Calculated properties

- Ta2MoSi2C5 (P3m1), neutral carbon antisite on the molybdenum site (C_Mo), periodic cell with 40 atoms: HISS density of states N(E) averaged over approximately E_F ± 0.4 eV 0.254 states/eV per atom
- ordered Mg0.4Cd0.4Zn0.2S0.6Se0.4 (Cm): vdW-DF3-opt1 (remark: doubtful: it includes the strain energy of another functional's geometry) ΔE_f -0.98 eV atom⁻¹
- AcCuF6 (R-3m): vdW-DF2 magnetic moment per atom 0.25 μB per atom
- Ca2CoWO6 (Fm-3m): WC magnetic moment per atom 0.29 μB per atom